{"formula": "CdZnC4N4S4", "sg": "I-4, tetragonal", "xc": "GGA-PBE", "computed energy band gap [eV]": 3.78}
{"formula": "Zr4CN3", "sg": "Pm-3m, cubic", "case": "-2.4% equibiaxial strain in (001)", "xc": "GGA-PBEsol", "computed energy band gap [eV]": 0.00}